Calculated properties

Cs3Au3Sb2 (R-3m)
functional: r2SCAN+rVV10
density: 7.13 g/cm³
energy above competing phases: -38 meV/atom
cohesive energy: 2.97 eV/atom

Be₂Mn (P6₃/mmc), no spin
functional: DFT-r2SCAN
density: 4.91 g/cm³
cohesive energy: 3.71 eV/atom
states at Fermi level: 0.64 per eV per atom
lab value: Be2Mn (P63/mmc): density = 4.494 g/cm³ (X-ray density)

Cu₂Fe₄O₉Tl₄ (Cm)
functional: DFT-r2SCAN
density: 6.78 g/cm³
energy above competing phases: 55 meV/atom
cohesive energy: 4.34 eV/atom

ScTa2B4 (Immm)
functional: DFT-PBE
density: 9.99 g/cm³
energy above competing phases: -13 meV/atom
cohesive energy: 7.33 eV/atom
states at Fermi level: 0.21 per eV per atom